Computed values

Formula & Symmetry & Case & Theory & Remark & Result \\
\hline
HfTi2GeO8 & C2/m & - & GGA-PBEsol & - & ΔH$_{f}$ -2.89 eV atom⁻¹ \\
ordered PbS$_{0.8}$Te$_{0.2}$ & R$\bar{3}$m, rhombohedral & +1% biaxial strain in the (11-20) plane & r²SCAN & - & frequency of the lowest Γ-point optical mode (negative values denote imaginary frequencies) -37.33 1/cm \\
Cd$_{4}$HgS$_{4}$Te & Imm2, orthorhombic & - & r²SCAN & - & calculated electronic band gap 0.65 eV \\
super-Cmcm InSb & - & +2.4% uniaxial strain along [001], other dimensions held & GGA-PBEsol & doubtful & energy relative to the unstrained structure 3.603 meV per atom \\
Ti$_{2}$Cr & Cmcm, orthorhombic & -1% biaxial strain in the (001) plane & SevenNet-l3i5 (machine-learned potential) & - & frequency of the lowest Γ-point optical mode (negative values denote imaginary frequencies) 114.8 1/cm \\
Sc$_{6}$Si$_{2}$GeSe$_{3}$ & C2/m, monoclinic & - & r²SCAN & - & ΔH$_{f}$ -1.37 eV atom⁻¹ \\
ordered Mg$_{0.75}$Zn$_{0.25}$O & P$\bar{4}$3m, cubic & at 16 GPa & EV93 & - & calculated E$_{g}$ (direct) 3.663 eV \\
CuZn2GaTe4 & I-42m & +1.6% biaxial strain in the (100) plane & HSE & - & volume 28.7 Å³/atom \\
CaLa$_{2}$Mg & P4mm, tetragonal & - & GGA-PBEsol & - & calculated electronic band gap 0.00 eV \\
YIrAl & P-62m & - & LDA (VWN) & - & calculated electronic band gap 0.00 eV \\
ZnAl4Sb4S & R3m & - & r²SCAN & - & volume 27.7 Å³/atom \\
Sm$_{2}$Rh$_{6}$BC & Fm$\bar{3}$m, cubic & - & PBEsol+SOC & - & magnetic moment per atom 0.98 μB per atom \\
Hg$_{2}$Mg$_{3}$ZnS$_{4}$Se$_{2}$ & Pm, monoclinic & - & r²SCAN & - & harmonic average of the effective mass of holes over crystal directions 0.358 m_e; highest phonon frequency at q = 0 for the cell used in the calculation 343.2 1/cm; ΔH$_{mix}$ relative to HgZn$_{2}$S$_{2}$Se (R3m) and HgMg$_{2}$S$_{2}$Se (R3m) 5.228 meV per atom \\
V$_{2}$MoN$_{3}$ & R32, rhombohedral & - & GGA-PBEsol & - & bulk modulus B$_{0}$ 369 GPa \\
ordered NbW$_{0.5}$Mo$_{0.5}$ & C2/m, monoclinic & - & DFT-LDA & - & volume 16.1 Å³/atom \\
Ti$_{3}$Fe$_{2}$Ga & P4/mmm, tetragonal & - & MACE-MPA-0 (machine-learned potential) & without LO-TO splitting & maximum zone-center phonon frequency (no LO-TO splitting) 306 1/cm \\